First-principles data

Tl5BiTe4 (C2/m), (100) facet, 9.6 Å slab by PET-MAD-S 1.6 (machine-learned potential) => γ_surf 0.12 J/m²
Y4Sc3InN8 (P2/m), neutral N monovacancy (site 2 of 4), 32-atom supercell, elemental reference states by DFT-HSE06 (remark: doubtful: it includes the strain energy of another functional's geometry) => formation enthalpy 3.82 eV
Ti4InGeC2 (P-6m2), (11-20) facet, 4.6 Å slab by DFT-HSE06 => density of states within about 0.2 eV of the Fermi energy 0.369 states/eV per atom
Cu4Hf2Se5S (Pm) by DFT-r2SCAN => direction-averaged hole mass mh (harmonic mean) 0.432 m0, median ħω of optical transitions 3.767 eV, mixing energy relative to Cu2HfS3 and Cu2HfSe3 in the P21/m structure 0.906 meV atom⁻¹
SrLaCo2O5 (P4/mmm) by r²SCAN+rVV10 => magnetic moment per atom 0.65 μB/atom
Ti6IrCo (I4/mmm), (100) surface, 6.4 Å film by DFT-r2SCAN (remark: doubtful) => computed energy gap 0.00 eV
Ca2Cu4GeAs3 (P-4m2) by DFT-PBEsol => density of states within about 0.4 eV of the Fermi energy 0.273 states/eV per atom
Hg3S2Te (Cc), (010) facet, 19.4 Å slab by MS-PBEl => conduction band minimum below the vacuum level 4.96 eV